Simulation summary

Ga4TeSe2S (P3m1) by SevenNet-l3i5+D3(BJ) (machine-learned potential) (remark: without LO-TO splitting) => highest phonon wavenumber at q = 0 (without LO–TO splitting) 285 cm⁻¹
C14H14B2N2O12Pt (P-1), at 3 GPa by rVV10 (remark: without LO-TO splitting) => highest phonon wavenumber at q = 0 (without LO–TO splitting) 3423 cm⁻¹
Pb3Sn2HgS6 (C2/m) by r²SCAN (remark: without LO-TO splitting) => highest phonon wavenumber at q = 0 (without LO–TO splitting) 259 cm⁻¹
Nb2Ir5Al (Pmmm) by PET-OMat-S (machine-learned potential) (remark: without LO-TO splitting) => highest phonon wavenumber at q = 0 (without LO–TO splitting) 308 cm⁻¹
C14H9I (Pnma) by PET-OMAD-S+D3(BJ) (machine-learned potential) (remark: without LO-TO splitting) => highest phonon wavenumber at q = 0 (without LO–TO splitting) 3090 cm⁻¹
BaCa2AlO4F (I4/mcm) by SevenNet-0 (machine-learned potential) (remark: without LO-TO splitting) => highest phonon wavenumber at q = 0 (without LO–TO splitting) 709 cm⁻¹
L12 PtCo3 by PBEsol (remark: without LO-TO splitting) => highest phonon wavenumber at q = 0 (without LO–TO splitting) 222 cm⁻¹
MgCd2Sn2Te5 (R-3m) by SevenNet-l3i5 (machine-learned potential) (remark: without LO-TO splitting) => highest phonon wavenumber at q = 0 (without LO–TO splitting) 164 cm⁻¹
Mg3ZnSTe3 (R3m) by PET-OMat-S (machine-learned potential) (remark: without LO-TO splitting) => highest phonon wavenumber at q = 0 (without LO–TO splitting) 348 cm⁻¹
NbPd (P4/nmm) by HSE06 (remark: without LO-TO splitting) => highest phonon wavenumber at q = 0 (without LO–TO splitting) 239 cm⁻¹
Mo2Ga2C (P6_3/mmc) by SevenNet-l3i5 (machine-learned potential) (remark: without LO-TO splitting) => highest phonon wavenumber at q = 0 (without LO–TO splitting) 577 cm⁻¹
Ni2In3Bi (Fmm2) by PET-OMat-S (machine-learned potential) (remark: without LO-TO splitting) => highest phonon wavenumber at q = 0 (without LO–TO splitting) 169 cm⁻¹